At the rev-vdW-DF2 level, the band of the O-H stretch of weakly hydrogen-bonded OH bonded to Si (the highest in wavenumber of 3 such; one mode per cell) at the reacting site after the step Hf-O-H* + TiCl4 → Hf-O-TiCl3* + HCl (earlier: HfCl4 binds at O-H and loses Cl as HCl, then H2O replaces the grafted group's Cl with OH, releasing HCl (three times)) on α-cristobalite SiO2(101) with 4.9 single silanols per nm² (1.6 nm² cell) (remark: such values missed their lab check in r2SCAN+rVV10; the product may have lower forms) shows a harmonic wavenumber of 3631 cm-1.
At the r2SCAN on HSE06 geometries level, N on O's site next to Y on Al's site in α-Al2O3 [R-3c] (charge 0, spin 1/2, about C1 symmetry, nucleus: Al with 5 O at 1.83 to 1.99 Å and 1 N at 1.92 Å, 1.92 Å from the atom with the most spin) (remark: the sign means little, as η is near 1) shows a quadrupole coupling eQVzz/h of ²⁷Al of 4.21 MHz.
According to HISS + transition-state theory with r2SCAN prefactors, vacant O site in amorphous In–Ga oxide (In:Ga = 3:1) (number of atoms: 180, sample index: 4) (remark: a learned potential made the glass; not checked against measurements; corrected for the glass's own relaxation; a lower path may be missing) has a log10 of the diffusivity's Arrhenius prefactor in cm²/s (charge +2, 100 to 400 °C) of -1.1.
According to r2SCAN with semicore states, an In atom (bonded to 6 O at 2.06 to 2.39 Å) in InGaZnO<sub>4</sub> quenched into the amorphous state at 3 K ps⁻¹ (quenched sample no. 6, free of defects) (remark: such values missed their lab check, which had only other elements; a learned potential made the glass) has a quadrupole coupling C_Q of ¹¹⁵In of 250 MHz.
According to PBEsol ΔSCF on r2SCAN+rVV10 geometries, a C atom (bonded to 3 H and C; one of 2 alike) of intact adsorbed acetylacetone (enol) on fluorinated wurtzite ZnO(10-10), with 11.9 F per nm² (coverage 0.75 per nm²) (remark: not checked against measurements; the surface is metastable, as it has a lower form; at best metastable, as a reacted form is lower; a bond of the surface opens) has a core-level C 1s binding-energy shift (relative to C bonded to 3 H and C in gaseous Hacac, a mean over 2 such atoms) of 0.29 eV.
At the ωB97M-V/SMD//B3LYP-D4 level, Ge–Ge bond rupture on NH<sub>2</sub>O⁻ attack in aqueous medium (germanium represented by the cluster GeH(GeH<sub>3</sub>)<sub>2</sub>–GeH<sub>3</sub>) (3 extra explicit H2O, [etchant] = 1 M, direct route, no adduct) (remark: this method missed its lab check; no saddle was found, so a constrained structure stands in for it; in ωB97M-V/SMD it lies below a neighboring minimum, so is no barrier from that side) shows a Gibbs energy of the first transition state relative to the separated reactants (Ge-O forms and Ge-Ge breaks, 25 °C) of 76.1 kJ/mol.
At the ωB97X-D3(BJ) level, the gas-phase reaction WCl5 + Si(OH)(NH2)3 → W(OSi(NH2)3)Cl4 + HCl (second reactant: a molecular model of a silanol on nitride; surface modeled: silicon nitride) (remark: the new group bends back onto the metal, which a surface may not allow) shows a reaction entropy at 298 K and 1 bar of -48.3 J/(mol K) and a zero-point contribution to the reaction enthalpy of -4.0 kJ/mol.
According to dielectric-dependent r2SCAN hybrid on r2SCAN geometries, interstitial Si at the perfect 60° dislocation in Si [Fd-3m] (Burgers vector 1/2⟨110⟩, line along ⟨110⟩, glide plane (111), core structure: glide set, with a 5/7 ring and its core atoms paired along the line, one defect per 15.4 Å of line) (remark: the same calculation in r2SCAN missed its lab check) has a binding energy to the dislocation (positive if they attract, Fermi level at mid-gap, charge 0 at the core and +2 in the bulk) of 2.26 eV.
At the hybrid DFT (HSE06) level, a vacancy of Ge next to interstitial O in zinc-blende SiGe [F-43m] (an ordered alloy, net spin 1 μB at charge -1 and 0 μB at charge -2) (remark: the same atoms are lower as another defect; such values missed their lab check) shows a relaxation energy (charge -1, from the geometry of charge -2) of 0.15 eV, a Huang Rhys factor (charge -1, from the geometry of charge -2) of 10, an effective phonon energy (charge -1, along the -1/-2 configuration coordinate) of 14 meV, a relaxation energy (charge -2, from the geometry of charge -1) of 0.15 eV, a Huang Rhys factor (charge -2, from the geometry of charge -1) of 11 and an effective phonon energy (charge -2, along the -1/-2 configuration coordinate) of 15 meV.
According to rev-vdW-DF2//r2SCAN+rVV10, the reaction Mg* + F* + C2H6(g) → Mg(C2H5)* + HF(g) at a top Mg atom (originally bonded to 5 F) on MgF2(110) (1.58 nm² cell) (remark: not checked against measurements) has a reaction energy of the ligand's uptake of 3.57 eV.
At the HSE06 on r2SCAN geometries level, a PKA on the N sublattice of BN [F-43m] (184-atom simulation box at 0 K, individual trajectory at recoil energy 56.3 eV, 4 bonded B neighbours, impulse along [0.32 -0.48 1] at 26° to the direction towards one of them, N atom 4.4 Å forward along the recoil axis and 0.6 Å off it) (remark: not checked against measurements) shows an energy stored in the relaxed damage of 15.31 eV.
According to hybrid DFT (HSE06), an N vacancy near the interface of SiO2 on GaN(1-100) (6.2 Å into the GaN from interface 1, total charge +1, reaction: the N vacancy + H2 → 2 H on its cations) (remark: one path at one site in one model; not checked against measurements) has a reverse barrier of 1.93 eV.
According to LAK on r2SCAN geometries, an O atom (bonded to 2 Ga and 1 Zn; 2.58 Å from the defect) at an O vacancy holding two H (charge 0; as two H on metals; the missing O was bonded to 3 Ga; nearest metals Ga at 1.8 Å, Ga at 2.1 Å, Ga at 2.2 Å, Zn at 3.4 Å and Ga at 3.5 Å) in Ga-Zn-O in the amorphous phase (Ga:Zn at. ratio 2:1) (remark: such values missed their lab check; a learned potential made the glass) has a quadrupole coupling C_Q of ¹⁷O of 5.10 MHz.
At the r2SCAN+rVV10 level, the ligand transfer F* + HI → I* + HF, which hands I to a top La atom (originally bonded to 9 F) on LaF3(0001) (1.33 nm² cell) (remark: other bonds change too; the saddle may be that of another motion) shows a zero-point correction to the activation barrier (from the adsorbed state) of 0.04 eV and a zero-point correction to the transition-state energy (relative to the separated reactants) of 0.08 eV.
According to r2SCAN-D4/SMD//B3LYP-D4, the silicon nitride wet-etch step in which water, aided by NH<sub>3</sub>, cleaves the Si-N bond of the model cluster Si(NH<sub>2</sub>)(OH)<sub>2</sub>-NH<sub>2</sub> in aqueous solution (microsolvated by 3 extra waters, 1 mol/L etchant, associative route) (remark: this method missed its lab check; the change with temperature is unreliable; ωB97M-V's Si-N barriers are far below those from measured etch rates) has a log10 of the Eyring rate per bond in s⁻¹ (80 °C, 1 mol/L of etchant) of 5.3.
At the TASK on r2SCAN+rVV10 geometries level, Se-site-doped 2H-MoSe<sub>2</sub> (P63/mmc) with an atomic ratio F/(Se + F) of 2.08% (6.7×10²⁰ cm⁻³) (bulk, supercell with neutral dopants, fixed undoped r2SCAN+rVV10 lattice, Wyckoff site symmetry m, spin-orbit coupling omitted) (remark: not checked against measurements; another form is close in energy, and other methods may prefer it) shows a share of the conduction band edge on F of 0.5 % and a spin splitting of the conduction band edge (minority minus majority) of -0.019 eV.
According to DD-PBE0 on HSE06 geometries, substitutional molybdenum on the silicon site in 4H-SiC (4H polytype, charge +1, spin 1/2, on the quasi-cubic site of Si, about Cs symmetry, nucleus: C with 3 Si at 1.89 to 1.91 Å and 1 Mo at 2.01 Å, 2.01 Å from the atom with the most spin) has an isotropic ¹³C hyperfine coupling a of -14.3 MHz, an axial ¹³C hyperfine coupling b (A∥ = a + 2b) of 1.93 MHz and a net spin on the atom (in its Voronoi cell) of 0.020 electrons.
According to RPBE on rescaled rev-vdW-DF2 geometries, inward diffusion of N at the Al-terminated NiAl(100) surface (1.5 N atoms/nm², from its most stable site up to 2.15 Å deep to that 2.15 to 4.3 Å deep) (remark: not checked against measurements; run without spin, though it may be magnetic) has an overall barrier (without zero-point energy) of 0.94 eV.
According to DFT (PBEsol), aluminum atoms randomly occupying nickel lattice sites in Ni<sub>3</sub>Al [Pm-3m] (defect concentration 4% on the Ni sublattice, 2.9 per 100 sites overall, FM starting configuration) has a typical distance from Al to the nearest Al of 3.25 Å, a typical distance from Al to the nearest Ni of 2.45 Å and a typical distance from Ni to the nearest Ni of 2.46 Å.
At the optB88-vdW on rev-vdW-DF2 geometries level, an ordered monolayer of the carboxylic acid C13H10O2 (R-COOH → RCOO* + ½ H2, R = biphenyl-4-yl) on bare Ta(110) (5.21 molecules per nm², 2 per cell) (remark: this kind of calculation missed its lab check; such changes were mostly too negative; noisy by about 0.05 eV; a carboxylate has bent over, and binds through its carbon too) shows a change in work function on coating of -1.47 eV.
According to DD-RSH-CAM, substitutional lithium on the aluminum site in ordered Ga<sub>0.25</sub>Al<sub>0.75</sub>P [P-43m] (ordered alloy) has a transition level above valence band (-1/-2) of 0.89 eV and a transition level below conduction band (-1/-2) of 1.57 eV.
At the RPBE//r2SCAN+rVV10 level, the etch step (*P)2(*PH)GaF → the surface without it + GaF(g) (GaF leaving; once the site has reacted with 1 HF) on unpassivated GaP(110) surface (1.25 nm² surface cell) (remark: not checked against measurements; a spin crossing wasn't calculated; a structure isn't fully relaxed; it's only for a move to another site; its electronic state is in doubt; the saddle may be that of another motion) shows an activation barrier of 2.70 eV and a reverse barrier (from the adsorbed products) of 1.27 eV.
At the r2SCAN with semicore states level, an O atom (bonded to 2 In and 2 Ga at 1.87 to 2.43 Å) in amorphous mixed oxide of indium, gallium and zinc in the atomic proportions 3:2:1 (quenched sample no. 3, free of defects) (remark: such values missed their lab check; a learned potential made the glass) shows a quadrupole coupling C_Q of ¹⁷O of 2.66 MHz.
At the RPBE ΔSCF on r2SCAN+rVV10 geometries level, a surface Co atom (bonded to H and 9 Co, and to C of the adsorbate; level with the adsorbate-free surface's top heavy atom; one of 2 alike) beside intact adsorbed (benzene)(1,3-cyclohexadiene)ruthenium on adsorbate-free Co(0001) (at a coverage of 1.19/nm²) (remark: its lab check passed, but had no case like this; partly dissociated, with a bond stretched by over 18%; about the mean of a spin-split line) shows a core-level Co 2p3/2 binding-energy shift (relative to the substrate's own line) of -0.10 eV.